Q: What does r2SCAN+rVV10 give for polar orthorhombic (Pca21) Hf0.5Zr0.5O2 with Sr on 3.12% of the cation sites and compensating vacancies on 1.56% of the O sites ((111) film at +1% biaxial strain, one quasi-random Zr16Hf15SrO63 cell, single domain, axis 1 the long one and 3 along the polarization as counted from fluorite) (remark: not checked against measurements)?
A: The elastic constant C11 is 344 GPa, the elastic constant C22 is 371 GPa, the elastic constant C33 is 370 GPa, the elastic constant C23 is 119 GPa, the elastic constant C13 is 102 GPa and the elastic constant C12 is 130 GPa.

Q: What does DFT-r2SCAN give for wurtzite GaN with B on 16.7% of the cation sites ((0001) film at -2% biaxial strain, one quasi-random Ga40B8N48 cell, single domain) (remark: not checked against measurements)?
A: The elastic constant C11 is 447 GPa, the elastic constant C12 is 173 GPa, the elastic constant C13 is 108 GPa, the elastic constant C33 is 441 GPa and the elastic constant C44 is 107 GPa.

Task: estimate the DFT-r2SCAN result for wurtzite AlN with Zr on 6.25% of the cation sites and compensating vacancies on 2.08% of the cation sites ((0001) film at -3% biaxial strain, one quasi-random Al44Zr3N48 cell, single domain) (remark: not checked against measurements).
Answer: elastic constant C11 413 GPa, elastic constant C12 178 GPa, elastic constant C13 122 GPa, elastic constant C33 363 GPa and elastic constant C44 98 GPa

Task: estimate the DFT (LDA) result for Al–Ti co-doped polar o-phase HfO2 (Pca2_1) with Al on 12.5% and Ti on 6.25% of cation sites, compensated by vacancies on 3.12% of O sites (zero stress, single Hf26Al4Ti2O62 SQS, single domain, axis 1 ∥ long axis, axis 3 ∥ P (fluorite reference)) (remark: not checked against measurements).
Answer: elastic constant C11 300 GPa, elastic constant C22 377 GPa, elastic constant C33 357 GPa, elastic constant C23 119 GPa, elastic constant C13 76 GPa and elastic constant C12 124 GPa

Q: What does DFT-PBEsol give for Al–Sc co-doped polar o-phase ZrO2 (Pca2_1) with Al on 6.25% and Sc on 6.25% of cation sites, compensated by vacancies on 3.12% of O sites (zero stress, single Zr28Al2Sc2O62 SQS, single domain, axis 1 ∥ long axis, axis 3 ∥ P (fluorite reference)) (remark: not checked against measurements; a more distorted form of the stress-free polar phase is lower)?
A: The elastic constant C11 is 289 GPa, the elastic constant C22 is 358 GPa, the elastic constant C33 is 357 GPa, the elastic constant C23 is 123 GPa, the elastic constant C13 is 102 GPa and the elastic constant C12 is 121 GPa.

Q: What does r2SCAN+rVV10 give for polar orthorhombic (Pca21) HfO2 ((101) film at -1% biaxial strain, single domain, axis 1 the long one and 3 along the polarization as counted from fluorite) (remark: not checked against measurements)?
A: The elastic constant C11 is 436 GPa, the elastic constant C22 is 418 GPa, the elastic constant C33 is 410 GPa, the elastic constant C23 is 139 GPa, the elastic constant C13 is 130 GPa and the elastic constant C12 is 176 GPa.

Q: What does DFT (LDA) give for wurtzite Al0.75Sc0.25N doped with 16.7% La on the cation sites (film orientation (0001), +2% biaxial strain, single quasi-random Al28Sc12La8N48 supercell, mono-domain) (remark: not checked against measurements)?
A: The elastic constant C11 is 209 GPa, the elastic constant C12 is 125 GPa, the elastic constant C13 is 117 GPa, the elastic constant C33 is 165 GPa and the elastic constant C44 is 74 GPa.

Q: What does DFT (LDA) give for Pca2₁ ZrO2 with 6.25% Ga on cation sites, compensated by vacancies on 1.56% of O sites (ε_biax = -3%, (001) film, one Zr30Ga2O63 SQS, monodomain, axes: 1 long, 3 along P (P = 0 in fluorite)) (remark: not checked against measurements)?
A: The elastic constant C11 is 436 GPa, the elastic constant C22 is 411 GPa, the elastic constant C33 is 447 GPa, the elastic constant C23 is 171 GPa, the elastic constant C13 is 150 GPa and the elastic constant C12 is 225 GPa.